DFT results

At the SevenNet-0 (machine-learned potential) level, GaAlBAs$_3$ (space group P3m1, trigonal) ((0001) biaxial strain, ε = -0.8%) shows a minimum optical phonon frequency ω$_{min}$ at the Γ point (imaginary modes negative) of 60.74 cm-1.
According to GGA-PBEsol, ZnAl (space group Pm$\bar{3}$m, cubic) has a formation energy from the elements of 0.13 eV atom⁻¹.
According to HSE06@PBE, HgZnS$_2$ (space group P3m1, trigonal) has a computed band gap of 1.45 eV.
At the GGA-PBE level, Na$_2$CdSi (space group F$\bar{4}$3m, cubic) shows a volumetric mass density of 3.664 g/cm3, an average nearest-neighbour interatomic distance of 3.017 Å, a lattice parameter a of 6.966 Å and an average nearest-neighbor distance at the 8-coordinate Si site of 3.017 Å.